{"compound": "wurtzite gallium nitride", "space_group": "No. 186", "system": "Li_Ga center, charge 0, spin 1, about Cs symmetry, nucleus: Ga with 4 N at 1.92 to 1.94 Å, 1.94 Å from the atom with the most spin, mean of 3 alike", "method": "DD-PBE0 on HSE06 geometries", "CQ(⁶⁹Ga) [MHz]": 12.6, "atomic spin population (Voronoi partitioning) [electrons]": -0.005}